With HSE06, we obtain for the (C_{B} + C_{N}) complex in hexagonal BN (experimental lattice parameters, charge state +1, S = 1/2, approximately C_2v symmetry) a net spin on all the B atoms of 0.03 electrons, a net spin on all the C atoms of 0.56 electrons and a net spin on all the N atoms of 0.41 electrons.